Computed values

GaAgS₂ (R3m) | PBEsol | conduction-band effective mass: 0.31 m0
V₄N (Pm3̄m) | r2SCAN+rVV10 | near-Fermi-level density of states (DOS, window half-width ≈ 0.2 eV): 1.141 states/eV per atom
MnK₂S₂ (Ibam), +1.5% uniaxial strain along [100] | r²SCAN | conduction-band effective mass: 3.22 m0
HfZnO₃ (R3c) | vdW-DF | arithmetic mean of the Voigt and Reuss shear moduli: 78.55 GPa | Young's modulus (Voigt–Reuss–Hill average): 203.5 GPa | elastic modulus C11: 287.4 GPa | elastic modulus C12: 126.6 GPa | elastic modulus C13: 108.2 GPa
Al₃TiHf₄ (Fmmm), +1.5% biaxial strain in the (001) plane | PBEsol+DMFT | highest long-lived on-site d-electron moment in the paramagnetic (PM) phase: 0.473 Bohr magnetons | largest unscreened (instantaneous) d-shell local moment: 1.671 Bohr magnetons | quasiparticle mass renormalization: 1.151
Al₄Ga₂P₅As (Cm), +2% biaxial strain in the (001) plane | PET-OMAD-S+D3(BJ) (machine-learned potential) | V/N: 20.6 A^3/atom
Rb₄K₈SbAsBi₂ (Imm2), at 2 GPa | HSE06 | calculated smallest direct gap: 0.706 eV
Ni₃CaSiGe₃O₁₂ (R3̄) | LDA+U (remark: doubtful) | directional harmonic mean hole mass ⟨1/m_h*⟩⁻¹: 4.438 m0